Computed values

- a-La2Hf2O7, reaction Hf-O + H2 → Hf-H + H-O of one molecule with one Hf-O bond, at one 1.98 Å bond picked for a low transition state, with the attacked Hf bonded to 6 O, and the leaving O to 1 Hf and 2 La at angles of 106° and 128° to the bond, in the product: r2SCAN+rVV10 (remark: a learned potential made the glass; other bonds change too; the attacked bond doesn't fully break) Hf···O separation of the attacked centre and the leaving atom 2.23 Å, internuclear distance r between the target hafnium and the molecule's hydrogen atom that attacks it 2.02 Å, distance between the molecule's attacking and transferred hydrogen atoms 1.94 Å, internuclear distance r from the migrating H to the leaving-group O 0.97 Å